Calculated properties

[r²SCAN] Au1 Mg5 Pd2 [Pbam]: ρλ figure of merit along the worst transport axis = 14.8 ×10⁻¹⁶ Ω m²
[r²SCAN] Au6 Ga3 La2 [R3̄c]: ρλ figure of merit along the worst transport axis = 28.2 ×10⁻¹⁶ Ω m²
[r²SCAN] Au11 Pd10 Sn3 [P4mm]: ρλ figure of merit along the worst transport axis = 63.8 ×10⁻¹⁶ Ω m²
[r²SCAN] B4 Ir3 Mg2 Rh3 [Pm]: ρλ figure of merit along the worst transport axis = 23.7 ×10⁻¹⁶ Ω m²
[r²SCAN] Al1 Mo2 Si3 [P1]: ρλ figure of merit along the worst transport axis = 42.6 ×10⁻¹⁶ Ω m²
[r²SCAN] Bi1 C2 Ge1 Ti4 [P6̄m2]: ρλ figure of merit along the worst transport axis = 43.9 ×10⁻¹⁶ Ω m²
[r²SCAN] Al12 Mg16 Sb1 [Cm]: ρλ figure of merit along the worst transport axis = 24.8 ×10⁻¹⁶ Ω m²
[r²SCAN] Ce1 Mn4 S8 [R3̄m]: ρλ figure of merit along the worst transport axis = 75.0 ×10⁻¹⁶ Ω m², spin polarization of the current = -64 %
[r²SCAN] Nb5 Ta4 Zr1 [P4/mmm]: ρλ figure of merit along the worst transport axis = 12.0 ×10⁻¹⁶ Ω m²
[r²SCAN] Mo6 Nb1 Ta5 [Immm]: ρλ figure of merit along the worst transport axis = 8.22 ×10⁻¹⁶ Ω m²
[r²SCAN] Cu2 Si1 [Immm]: ρλ figure of merit along the worst transport axis = 14.5 ×10⁻¹⁶ Ω m²
[r²SCAN] Mg2SnN [R-3m]: ρλ figure of merit along the worst transport axis = 43.4 ×10⁻¹⁶ Ω m²